First-principles data

When substitutional In on the Ge site in a freestanding puckered GeS monolayer is calculated with r2SCAN+rVV10 + SOC (remark: such values missed their lab check), the trap level Et − Ev (0/+) is 0.28 eV, the trap depth Ec − Et (0/+) is 1.68 eV, the vacuum-referenced (+1/0) charge transition level is -5.06 eV, the trap level Et − Ev (−/0) is 0.96 eV, the trap depth Ec − Et (−/0) is 0.99 eV and the vacuum-referenced (0/-1) charge transition level is -4.37 eV. We ran r2SCAN meta-GGA on a Ga atom (bonded to 5 O; 3.42 Å from the defect) at an O vacancy holding one H (charge -1; as H on metal; the missing O was bonded to 1 In, 1 Ga and 2 Zn; nearest metals Zn at 1.4 Å, Ga at 1.6 Å, Zn at 2.3 Å, In at 2.4 Å and Ga at 3.4 Å) in amorphous oxide with a metal composition of In:Ga:Zn = 1:3:2 (remark: such values missed their lab check; a learned potential made the glass; it may ionize in a larger cell; metals trap two of the electrons, and in HSE06 such forms are almost never as stable as charge +1) and found that its ⁷¹Ga C_Q is 9.4 MHz and its EFG asymmetry parameter η is 0.79. We ran transition-state theory on HSE06-D3(BJ)//r2SCAN+rVV10 on the reaction NH3(g) + CH3* → NH2* + CH4(g) (exchange with a surface group; the molecule's H atom bonds to the surface group's C atom, and the rest of the molecule stays on the surface) at a surface Ga atom on otherwise adsorbate-free GaN(10-10) slab with an applied in-plane strain of −3.0% (neighbouring N atom carrying H, lateral cell area 1.24 nm²) (remark: not checked against measurements) and found that its log10 r (r in s⁻¹ per free site), from the gas phase at 1 Torr and 700 °C is 2.5, its log10 r (r in s⁻¹ per free site), from the gas phase at 1 Torr and 900 °C is 2.5, its log10 r (r in s⁻¹ per free site), from the gas phase at 1 Torr and 1100 °C is 2.5, its log₁₀ of the first-order rate constant for reaction from the adsorbed state, in s⁻¹, at 700 °C is 5.0, its log₁₀ of the first-order rate constant for reaction from the adsorbed state, in s⁻¹, at 900 °C is 6.4 and its log₁₀ of the first-order rate constant for reaction from the adsorbed state, in s⁻¹, at 1100 °C is 7.4. We ran ωB97M-V//ωB97X-D3(BJ) on gaseous Si(NMe2)2(OiPr) (name: bis(dimethylamido)(isopropoxo)silicon) and found that its Si 3p AO contribution to the excess-electron MO (optimized anion) is 39 %, its Si 3s AO contribution to the excess-electron MO (optimized anion) is 22 %, its N 2p AO contribution to the excess-electron MO (optimized anion) is 21 %, its H 1s AO contribution to the excess-electron MO (optimized anion) is 5 %, its O 2p AO contribution to the excess-electron MO (optimized anion) is 5 % and its r.m.s. radius of the attached electron's orbital in the geometry-optimised anion is 2.0 Å. When the reaction Si-O + CH3OH → Si-OCH3 + H-O of one molecule with one Si-O bond in Si₂₇C₁₈O₄₅H₅₄ model of organosilicate glass (SiCOH) with a methyl-to-silicon ratio of 2:3 (attack on Si bonded to 3 O and 1 C, cleaving one typical 1.62 Å bond to O that bridges 2 Si at 150°) is calculated with transition-state theory on r2SCAN+rVV10 (remark: not checked against measurements; the glass is a bond-switching model; may be several orders of magnitude too high; no tunnelling or back reaction), the log10 rate coefficient (s⁻¹, molecule already at the bond, 25 °C) is -15.6 and the log10 of the number of reactions per bond per second at 25 °C when equilibrated with the gas at 1 bar is -17.4. We ran r2SCAN meta-GGA on the •Si≡N3 defect near the interface of Si₃N₄ on polar-face GaN (1.0 Å into the amorphous Si3N4 from interface 2, the N face, (000-1), of GaN against Si3N4, Fermi level at the VBM of GaN, against H2 molecules) (remark: one site in one model; not checked against measurements) and found that its formation energy of the defect in charge state +1 relative to the same site passivated by hydrogen is -0.74 eV, its formation energy of the defect in charge state 0 relative to the same site passivated by hydrogen is 1.63 eV and its formation energy of the defect in charge state -1 relative to the same site passivated by hydrogen is 4.35 eV. We ran r2SCAN + transition-state theory with a kT/h prefactor on a C dangling bond (backed by three Si) near the interface of SiO2 on the polar faces of 4H-SiC (0.8 Å into the 4H-SiC from interface 2, the C face, (000-1), of 4H-SiC against SiO2, total charge 0, reaction: C-H + HF → C-F + H2) (remark: one path at one site in one model; not checked against measurements) and found that its common logarithm of the forward rate coefficient in s⁻¹, with zero-point correction, at 125 °C is -51.2, its common logarithm of the forward rate coefficient in s⁻¹, with zero-point correction, at 400 °C is -24.8, its log10 of the backward rate constant in s⁻¹, including ZPE correction, at 125 °C is -26.0 and its log10 of the backward rate constant in s⁻¹, including ZPE correction, at 400 °C is -9.8. We ran DFT (PBEsol) on off-center C_Al in ZrAl (Cmcm, orthorhombic) (remark: not checked against measurements) and found that its defect formation energy relative to the lowest-energy C site at the Zr-rich limit where a native defect becomes spontaneous is 1.58 eV, its defect formation energy relative to the lowest-energy C site at the Al-rich limit where a native defect becomes spontaneous is 2.72 eV and its ΔEf relative to the most stable C site (midpoint chemical potentials) is 2.15 eV. We ran rev-vdW-DF2 on adsorbed HF on Si-terminated NbSi₂(10-12) and found that its ΔE_ZPE,ads is 0.03 eV, its sum of net atomic Bader charges over the adsorbate is -0.09 e, its ΔWF on adsorption, 1.53 nm² per adsorbate is 0.32 eV and its highest harmonic vibrational frequency of the adsorbate is 3528 cm⁻¹. When an In atom (bonded to 6 O; 3.86 Å from the defect) at interstitial H (charge +1; as a hydroxyl; nearest metals In at 2.5 Å, In at 2.7 Å, In at 2.7 Å, In at 2.9 Å and In at 3.0 Å) in amorphous In-Ga mixed oxide with a molar In-to-Ga ratio of 3:1 is calculated with r2SCAN meta-GGA (remark: not checked against measurements; a learned potential made the glass; includes a lasting rearrangement of the glass; without the cell's charged background, about 0.2 eV higher per unit of positive charge; with the core hole its sign may differ), the initial-state In 1s core-level binding energy shift relative to the In average in the defect-free film is 0.17 eV and the defect-induced initial-state shift in the In 1s binding energy of the same atom is -0.01 eV. We ran rev-vdW-DF2 on the reaction Ir(cyclo[CCHCHCHCH])(C2H4)2* → Ir(C2H4)2* + cyclo[CCHCHCHCH]* on Si-terminated IrSi(011) (axes b < a < c) (remark: this method puts whole depositions too far uphill) and found that its energy of reaction with all species adsorbed separately is -0.15 eV. We ran B2GP-PLYP-D3(BJ)//ωB97X-D3(BJ) on the gas-phase ion-pair formation e⁻ + MoHF4 → MoF4⁺ + H⁻ + e⁻ (remark: not checked against measurements) and found that its thermodynamic energy threshold E_thr at 0 K is 10.65 eV. We ran PBEsol ΔSCF on r2SCAN geometries on an N atom (bonded to 5 Ti at 2.12 to 2.18 Å and 1 La at 2.98 Å; bonded to the added La; in the electrode's outer plane) at La on Hf's site (2.9 Å into the amorphous HfO2 from the electrode's outer plane) in a stack of amorphous HfO2 between TiN(001) electrodes with 5.2 more O per nm² (remark: atoms' shifts narrowly missed their lab check; one small model of the interface; the stack has a lower, rebuilt form; includes a wider rearrangement of the stack; atoms move off their sites) and found that its N 1s CLS vs. the same atom with the defect absent is -0.06 eV, its N 1s initial-state shift referenced to the same atom without the defect is -0.08 eV and its final-state contribution to the N 1s core-level shift relative to the same atom without the defect is 0.02 eV. When anatase TiO2 with 5 Sn for Ti in 8 formula units (one quasi-random cell, stress-free, space group P2) is calculated with r2SCAN+rVV10 (remark: not checked against measurements), the effective coordination number (ECoN) of Sn is 6, the Δr_max(Sn) from the ideal site is 0.04 Å and the Δr_max(O) from the ideal site is 0.13 Å. We ran HSE06 hybrid DFT on interstitial H in alpha-quartz GeO2 (P3121) (in the lowest form on its migration path) (remark: a rival form or path lies close; not checked against measurements) and found that its relaxation volume for q = +1, EF at the VBM is -1.4 Å³ and its relaxation volume for q = +1, EF at the CBM is 7.5 Å³. When the reaction [C4H7O]* + HfCl4 → Cl* + [C4H7O]HfCl3* at a full inhibitor layer of butanal (bound by butanal → C4H7O* + ½ H2; 5.9 per nm²), less one molecule per cell, on clean Mo(110) surface (1.54 nm² supercell) is calculated with rev-vdW-DF2//r2SCAN+rVV10 (remark: not checked against measurements; an inhibitor lifts off the surface, over an unknown barrier; an unconfirmed saddle; includes a rearrangement of the surface; the top may be a constrained point on the way into the layer), the TS energy relative to separated reactants is 0.28 eV and the reaction barrier from the adsorbed state is 0.64 eV. When the gas-phase reaction NH3 + cyclo[OSiH2OSiH2OSiH2OSiH2] → NH2SiH2OSiH2OSiH2OSiH2OH (second reactant: a molecular model of a siloxane ring of four Si; surface modeled: silica) is calculated with transition-state theory with Eckart tunneling on CCSD(T)//ωB97X-D3(BJ) (remark: not checked against measurements), the log10(k∞/cm³ molecule⁻¹ s⁻¹) at 100 °C is -32.5, the log10(k∞/cm³ molecule⁻¹ s⁻¹) at 200 °C is -28.5, the log10(k∞/cm³ molecule⁻¹ s⁻¹) at 300 °C is -25.8 and the log10(k∞/cm³ molecule⁻¹ s⁻¹) at 400 °C is -23.9. We ran r2SCAN+rVV10 on polar orthorhombic (Pca21) HfO₂ with Sr on 3.12% of the cation sites and compensating vacancies on 1.56% of the O sites (σ = 0, Hf₃₁SrO₆₃ SQS (one configuration), homogeneous P reversal through Pbcm, O anions traversing the metal planes) (remark: this method missed its lab check; real films switch at far lower fields) and found that its intrinsic coercive field from max. dE/dP along the path, forward switching is 18.2 MV/cm and its homogeneous-switching coercive field from the path's steepest slope, backward is 18.1 MV/cm. When an isolated neutral Nb–Sn atom pair (lowest state found, φ defined by V(r) = (Z_1Z_2e²/4πε_0r)φ(r)) is calculated with scalar-relativistic r2SCAN (remark: not checked against measurements), the screening function at an interatomic distance of 0.8 Å is 0.0161, the screening function at an interatomic distance of 0.9 Å is 0.0112, the screening function at an interatomic distance of 1 Å is 0.00798, the screening function at an interatomic distance of 1.1 Å is 0.00582, the screening function at an interatomic distance of 1.2 Å is 0.00426 and the screening function at an interatomic distance of 1.3 Å is 0.00311. We ran rev-vdW-DF2//r2SCAN+rVV10 on the reaction Al(Me2amd)* + 2 F* → Al vacancy + AlF2(Me2amd)(g) (Me2amd = N,N'-dimethylacetamidinate) at a top Al atom (originally bonded to 5 F) on non-crystalline AlF₃ (1.39 nm² surface cell) (remark: not checked against measurements; one site of one small amorphous model) and found that its desorption energy of the volatile etch product is 3.32 eV. We ran r2SCAN meta-GGA on a Ga atom (bonded to 4 O at 1.82 to 1.90 Å) (the lower in coupling of 2 such) in amorphous Ga₂O₃ (a-Ga₂O₃) (defect-free, melt-quenched sample 1) (remark: such values missed their lab check; a learned potential made the glass) and found that its ⁷¹Ga C_Q is 16.6 MHz and its EFG asymmetry parameter η is 0.60. When single Mn atom on freestanding 1H-WS₂ monolayer with two adjacent S vacancies in the top S layer is calculated with RPBE on r2SCAN+rVV10 geometries (remark: the same calculation in r2SCAN+rVV10 missed its lab check), the binding strength at the deepest site, measured from the isolated atom (positive if bound) is 2.66 eV, the transition-state energy relative to the isolated atom, for passage through the sheet is 1.17 eV, the ΔE at the most stable site, relative to an adatom on the defect-free sheet is -2.71 eV and the energy change from an adatom on the pristine sheet to the transition state for crossing the sheet is 1.12 eV. We ran r2SCAN+rVV10 on an unsupported 6-cation-layer HfO₂ (-111) slab cleaved from the monoclinic P21/c phase (bare, doped with 1 Y for Hf and 1 interstitial H per 44 Å² cell, dopants in the middle layers) (remark: not checked against measurements) and found that its solution energy (taking up bixbyite Y2O3 and H2O and giving off monoclinic HfO2) is 0.113 eV per Y and its abs. change in face-to-face E_vac offset (doped vs. undoped) is 0.13 eV. We ran harmonic transition-state theory on r2SCAN+rVV10//rev-vdW-DF2 on scission of SiHCl₃* into SiCl₃* and H* on Si-terminated MnP-type RhSi(011) (cell axes ordered b < a < c) (remark: the same calculation in rev-vdW-DF2 missed its lab check on barriers) and found that its base-10 logarithm of the forward reaction rate constant in s⁻¹ at 200 °C is 11.7, its base-10 logarithm of the forward reaction rate constant in s⁻¹ at 300 °C is 11.8, its base-10 logarithm of the forward reaction rate constant in s⁻¹ at 400 °C is 11.8, its log10 of the reverse rate constant in s⁻¹ at 300 °C, per site at unit coverages is 3.0 and its log10 of the reactive uptake coefficient per gas-surface collision at T = 300 °C is -0.1. We ran r2SCAN on r2SCAN+rVV10 geometries on a C atom (in a molecule with no bond to the surface; bonded to 2 H and 2 C) of intact adsorbed (3-aminopropyl)triethoxysilane on α-cristobalite SiO2(101) with 4.9 single silanols per nm² (coverage 0.61 per nm²) and found that its net Bader charge of the carbon atom in the ground state is 0.02 e, its Bader atomic charge q(C) in the core-hole final state, hole charge counted is -1.06 e and its core-hole-induced increase in the adsorbate's Bader electron count (overestimates CT) is 0.06. We ran r2SCAN on HSE06 geometries on an Au interstitial in baddeleyite-type HfO₂ (charge 0, spin 1/2, about C1 symmetry, nucleus: Hf with 7 O at 2.03 to 2.29 Å, 4.39 Å from the atom with the most spin) (remark: hardly checked against measurements for such a metal; this charge is never the stable one; the isotropic part lacks core polarization) and found that its isotropic hyperfine coupling constant of ¹⁷⁷Hf is 26.7 MHz and its b(¹⁷⁷Hf) in A∥ = a + 2b is 1.39 MHz. We ran r2SCAN meta-GGA on interstitial C at the coincidence interface of RuAl(110) with Ta-terminated WC-type TaN(0001) (one impurity atom per 1.51 nm², near-coincidence match of 6:10 surface cells, in-plane rotation 24.7°, misfit accommodated by straining TaN 1.6% and -0.5%) (remark: not checked against measurements; an idealized interface, with no sites tried inside the TaN) and found that its segregation energy at the most stable site, relative to an interstitial site in bulk RuAl (negative = favourable) is -1.26 eV. We ran r2SCAN+rVV10 on rev-vdW-DF2 geometries on an ordered monolayer of the carboxylic acid C13H10O2 (R-COOH → RCOO* + ½ H2, R = biphenyl-4-yl) on bare W(110) surface (Γ = 4.72 molecules nm⁻², 2/cell) (remark: not checked against measurements) and found that its reaction energy per molecule relative to the uncoated surface and gas-phase molecules (negative = favorable) is -2.99 eV and its substrate work function before coating is 5.01 eV. We ran r2SCAN meta-GGA on a Zn atom (bonded to 4 O at 1.88 to 2.07 Å) in amorphous In-Zn mixed oxide with a molar In-to-Zn ratio of 1:2 (defect-free, melt-quenched sample 2) (remark: such values missed their lab check; a learned potential made the glass) and found that its electric quadrupole interaction constant C_Q(⁶⁷Zn) is -31.8 MHz and its EFG asymmetry parameter η is 0.32. We ran LAK on r2SCAN geometries on an O atom (bonded to 2 In and 2 Zn; to 2 In and 1 Zn without the defect; 2.37 Å from the defect) at interstitial H (charge -1; as H on metal; nearest metals In at 1.8 Å, In at 1.9 Å, Zn at 2.6 Å, Ga at 2.8 Å and In at 3.4 Å) in amorphous InGaZnO4 of low density (5.24 g/cm³) (remark: such values missed their lab check; a learned potential made the glass; usually not the lowest form at this charge; includes a lasting rearrangement of the glass) and found that its C_Q (e²qQ/h) of ¹⁷O is -2.39 MHz. We ran ωB97M(2)//PBE0-D3(BJ) on the gas-phase reaction Fe(hfac)3 + H2O → Fe(OH)(hfac)2 + Hhfac (hfac: hexafluoroacetylacetonato) (remark: not checked against measurements; a ground state's spin is unsure) and found that its enthalpy change of the reaction at 298 K is 75.9 kJ/mol. When the reaction O-H* + MoO2Cl2 → O-MoO2Cl* + HCl at a full inhibitor layer of aniline (bound by aniline + OH* → C6H6N* + H2O; 3.9 per nm²), less one molecule per cell, on amorphous Ta₂O₅ surface with an OH density of 4.7 nm⁻² (1.27 nm² supercell, gas pressure 10 Pa) is calculated with transition-state theory on HSE06-D3(BJ)//r2SCAN+rVV10 (remark: not checked against measurements; one patch of a glass that a learned potential made; the slab has a lower form; with estimated vibrations), the Arrhenius activation energy for reaction from the adsorbed state (400 °C) is 0.70 eV, the log10 of the first-order rate constant for reaction of the adsorbed species, in s⁻¹, at 400 °C is 8.0, the lg(k_rev/s⁻¹), T = 400 °C is 9.2 and the log10 of the probability of reaction per gas-surface collision at 400 °C is -4.2.